First-principles data

| Formula | System | Theory | Remark | Result |
|---|---|---|---|---|
| w-AlN | Be_Al–Hf_Al pair, charge -1, spin 1/2, about C1 symmetry, nucleus: Hf with 5 N at 2.00 to 2.74 Å, part of the defect and with the most spin | PBEsol on HSE06 geometries | hardly checked against measurements for such a metal; the orbital term is left out, and may be large; the isotropic part lacks core polarization | isotropic hyperfine coupling constant of ¹⁷⁷Hf 96.0 MHz; ¹⁷⁷Hf anisotropic hyperfine parameter b (A∥ = a + 2b) 15.9 MHz |
| HfCp2Me2 adsorbed on bare Ru(0001) | coverage 0.99 per nm², intact | r²SCAN+rVV10 | this method missed its lab check; partly dissociated, with a bond stretched by over 18% | E_slab+ads − E_slab − E_ads,free -3.05 eV |
| monoclinic HfO₂ | In_Hf–S_O pair, charge 0, spin 1/2, on the O site with 3 Hf at a mean 2.08 Å, about C1 symmetry, nucleus: Hf with 6 O at 2.04 to 2.22 Å and 1 S at 2.84 Å, 2.84 Å from the atom with the most spin | PBEsol on HSE06 geometries | this charge is never the stable one; the isotropic part lacks core polarization | isotropic hyperfine coupling constant of ¹⁷⁷Hf 9.73 MHz; ¹⁷⁷Hf anisotropic hyperfine parameter b (A∥ = a + 2b) 3.66 MHz |
| pristine GaAs (110) facet | C atom (bonded to O and 2 C) of intact adsorbed hexafluoroacetylacetone (enol), coverage 0.74 per nm² | r²SCAN+rVV10 | - | interatomic distance between bonded C and O atoms 1.31 angstrom; length of the shortest carbon–carbon bond 1.35 angstrom; longest C–C bond 1.53 angstrom; vertical position with respect to the top non-H surface atom prior to adsorption 2.3 angstrom |
| Si(100)-(2×1), with one Cl on each dimer atom | etch step (*Si)2(*SiCl)SiCl + ClF(g) → (*Si)2SiClF + *SiCl2 (ClF breaking the Si-Si dimer bond), 1.18 nm² cell | r²SCAN+rVV10 | so low a frequency is only rough | ν_imag(TS) (lower bound) 70 1/cm |
| diamond-cubic Ge | Coᵢ, at the measured lattice, charge +1, spin 1, about Td symmetry, nucleus: Ge with 4 Ge at 2.44 to 2.45 Å, 4.98 Å from the atom with the most spin, mean of 4 alike | HSE06 | the isotropic part lacks core polarization | ⁷³Ge isotropic HF parameter a 1.18 MHz; ⁷³Ge dipolar hyperfine constant T (A∥ = a_iso + 2T) 0.03 MHz |
| clean α-Al₂O₃(0001) surface | C atom (bonded to O and Co; C-O 1.17 Å, C-Co 1.74 Å; one of 2 alike) of intact adsorbed dicobalt hexacarbonyl tert-butylacetylene, coverage 0.73 per nm² | r²SCAN on r²SCAN+rVV10 geometries | a bond of the surface opens | atoms-in-molecules (AIM) charge on C in the ground state 0.96 e |
| amorphous In-Ga-Zn oxide (In:Ga:Zn = 1:3:6) | O atom (bonded to 2 In and 2 Zn at 1.97 to 2.37 Å), defect-free, quenched sample 6 | r2SCAN | such values missed their lab check; a learned potential made the glass | ¹⁷O C_Q -1.68 MHz; electric field gradient asymmetry parameter 0.56 |